DFT results

RPBE predicts that Mg at the Σ7 (321)[-111] symmetric tilt grain boundary in fcc Rh (one solute atom per 0.81 nm²) (remark: only its sign in r2SCAN was checked against measurements) has a Rice-Wang change in work of separation per solute atom, solute left in its as-cleaved position (negative if embrittling) of -0.19 eV.
r2SCAN predicts that B at the Σ5 (210)/[001] symmetric tilt GB in body-centred cubic W (1 solute atom per 0.90 nm²) (remark: only its sign was checked against measurements; may depend strongly on the coverage; the fracture surfaces are metastable) has a solute-induced change in the work of separation per solute atom in the Rice-Wang model, lowest-energy site on either fracture surface (negative = embrittling) of 0.28 eV.
r2SCAN gives Nb solute atom at the Σ3 (112) symmetric tilt grain boundary about [11̄0] in fcc Ir (1 solute atom per 0.72 nm²) (remark: only its sign was checked against measurements) a solute-induced change in the work of separation per solute atom in the Rice-Wang model, lowest-energy site on either fracture surface (negative = embrittling) of -0.38 eV and a change in work of separation per area, solute in the most favourable surface site on either side of the fracture of -0.08 J/m².
r2SCAN gives B at the Mo(110)/β-Si₃N₄(0001) coincidence interface (1 solute per 1.05 nm², 15:2 surface unit cell match, twist angle 19.5°, Si₃N₄ strain 3.6% and 1.5%) (remark: this method missed its lab check; an idealized interface, with no sites tried inside the Si3N4; the fracture surfaces are metastable; the parted face has a broken bond, near which the guest sits; includes a transfer of charge that parted faces wouldn't have) a solute-induced change in the work of separation per solute atom in the Rice-Wang model, solute on the Si₃N₄ side after fracture (negative = embrittling) of -1.19 eV and a shift in the work of separation per unit interface area due to segregation, for cleavage leaving the solute on Si₃N₄ of -0.18 J/m².
PBEsol gives the Ru_Si substitutional defect at the (114) symmetric [11̄0]-tilt grain boundary in C11b WSi₂ (1 solute atom per 0.82 nm²) (remark: not checked against measurements; the fracture surfaces are metastable) a Rice-Wang change in work of separation per solute atom, solute left in its as-cleaved position (negative if embrittling) of 1.24 eV.
r²SCAN+rVV10 predicts that Si at the coincidence interface of Mo(110) with two sheets of graphene (one solute atom per 1.12 nm², matched at 16:22 surface cells, rotated by 6.2°, graphene strained by -0.1% and -2.6%) (remark: the same calculation in r2SCAN missed its lab check; an idealized interface, with no sites tried inside the graphene) has a change in ideal work of separation per segregant atom, Rice-Wang thermodynamic model, segregant on the Mo fracture surface (negative if embrittling) of -0.19 eV and a change in work of separation per area for cleavage that leaves the solute on molybdenum of -0.03 J/m².
PBEsol predicts that La solute at the Σ5(310)[001] STGB in fcc Cu (1 solute atom per 0.81 nm²) (remark: only its sign in r2SCAN was checked against measurements) has a solute-induced change in the work of separation per solute atom in the Rice-Wang model, lowest-energy site on either fracture surface (negative = embrittling) of -0.85 eV.
PBEsol predicts that Ge at the Mo(110)/TiN(111) coincidence interface with Ti-terminated TiN (1 solute per 0.98 nm², 14:13 surface unit cell match, twist angle 0.8°, TiN strain 0.2% and -2.7%) (remark: the same calculation in r2SCAN missed its lab check; an idealized interface, with no sites tried inside the TiN) has a change in ideal work of separation per segregant atom, Rice-Wang thermodynamic model, segregant on the Mo fracture surface (negative if embrittling) of -0.96 eV.
r2SCAN gives P_W substitutional defect at the coincidence-site interface of tetragonal-phase WSi₂(110) and N-terminated TiN(111) (1 solute per 0.71 nm², 4:9 surface unit cell match, twist angle 0.2°, TiN strain 1.2% and 0.4%) (remark: this method missed its lab check; an idealized interface, with no sites tried inside the TiN; may depend strongly on the coverage; the fracture surfaces are metastable) a solute-induced change in the work of separation per solute atom in the Rice-Wang model, solute on the WSi₂ side after fracture (negative = embrittling) of -3.44 eV and a shift in the work of separation per unit interface area due to segregation, for cleavage leaving the solute on WSi₂ of -0.78 J/m².
PBEsol gives interstitial Al at the Σ5 (210)[001] symmetric tilt grain boundary in rock-salt TiN (1 solute atom per 0.80 nm²) (remark: not checked against measurements) a solute-induced change in the work of separation per solute atom in the Rice-Wang model, lowest-energy site on either fracture surface (negative = embrittling) of -0.87 eV.
PBEsol predicts that the Σ3 (112)[11̄0] symmetric tilt CSL boundary in CsCl-type RhAl with Rh substituted by Nb (1 solute atom per 0.87 nm²) (remark: not checked against measurements) has a Rice-Wang change in work of separation per solute atom, solute left in its as-cleaved position (negative if embrittling) of 0.57 eV.
RPBE predicts that N at the coincidence interface of Ir(111) with N-terminated WC-type TaN(0001) (one solute atom per 1.02 nm², matched at 16:13 surface cells, rotated by 13.9°, TaN strained by 2.7% and 2.7%) (remark: the same calculation in r2SCAN missed its lab check; an idealized interface, with no sites tried inside the TaN; the fracture surfaces are metastable) has a solute-induced change in the work of separation per solute atom in the Rice-Wang model, solute on the TaN side after fracture (negative = embrittling) of -0.48 eV.